At the r2SCAN level, C15 UMn$_2$ shows an intermediate-to-maximum principal plasma frequency ratio of 1, a flat-surface absorptance averaged over the solar spectrum of 36 %, a T$_{vis}$ (daylight, 10 nm thick film) of 16 %, a localised surface plasmon Q factor (−ε$_1$/ε$_2$) for 633 nm light of 0.26, an optical reflectivity at a wavelength of 633 nm of 64 % and a reflectivity difference ΔR between polarisations at λ = 633 nm of 0 points.
At the r2SCAN level, Cs$_4$GaAlBi$_4$ [P2$_1$/m] shows a crystal density of 5.26 g/cm3, a ΔE vs. competing phases of -1 meV atom⁻¹ and a cohesive energy (E$_{coh}$) of 2.30 eV atom⁻¹.
At the r2SCAN level, Zn$_3$BeSe$_4$ [I$\bar{4}$2m] (temperature: 300) shows a LTC in the direction of easiest heat flow at 300 K from the phonon Boltzmann equation at the r2SCAN level of 15.45 W m-1 K-1, an isotropic average of the lattice thermal conductivity tensor at 300 K without isotopic disorder (phonon Boltzmann equation, r2SCAN meta-GGA) of 16.21 W m-1 K-1, a 4-phonon to total scattering rate ratio for heat-carrying modes (phonon BTE, r2SCAN, 300 K) of 12.9 %, a phonon mean free path at 50% cumulative lattice thermal conductivity at 300 K (BTE, r2SCAN) of 159.7 nm, a r2SCAN phonon thermal conductivity in the a direction at 300 K from Boltzmann transport theory of 15.45 W m-1 K-1 and a lattice contribution to the thermal conductivity along b at 300 K (Boltzmann transport, r2SCAN meta-GGA) of 15.45 W m-1 K-1.
According to r2SCAN, Ba$_{11}$InSb$_3$As$_6$ [Iba2] has a bulk modulus of 27 GPa.
At the PBEsol level, TaIr [P4/mmm] (wavelength: 1000, thickness: 10) shows a smallest principal value of ħω_p of 7.62 eV, an intermediate-to-maximum principal plasma frequency ratio of 1, an optical reflectivity at a wavelength of 1000 nm of 84 %, a localised surface plasmon Q factor (−ε$_1$/ε$_2$) for 1000 nm light of 2.20, a CIELAB lightness of 78 and an a* (redness/greenness) of -2.
According to r²SCAN+U, TiWO$_4$ [Cmmm] has a theoretical minimum direct energy gap of 0.84 eV.
At the r2SCAN level, the (01-12) surface of delafossite CuScO2 [R-3m] shows a γ$_{surf}$ of 0.9 J/m².
According to r²SCAN+rVV10, Ag$_2$MgAl$_2$Se$_5$ [P2$_1$] has a formation enthalpy of -0.8 eV atom⁻¹.
According to r²SCAN+rVV10, Sr$_2$Te$_5$Cl$_2$ [Cmcm] has a formation enthalpy of -1.3 eV atom⁻¹.
According to r2SCAN, Cs$_2$PbGe(112) surface [I4$_1$/a] has an IP of 1.8 eV.
At the PBEsol level, Y$_9$HgTaW$_5$O$_{32}$ [P2] shows a volume per atom of 12 Å3/atom.
At the r2SCAN level, the (001) surface of Y2Si3O3N4 [P-421m] (remark: may be polar) shows a γ$_{surf}$ of 3.1 J/m².